Simulation summary

formula & symmetry & theory & remark & energy of mixing from V and Zr in the Im-3m structure [meV/atom] \\
\hline
cubic Zr$_3$V & Fm$\bar{3}$m & LDA & doubtful: it includes the strain energy of another functional's geometry & 175.3 \\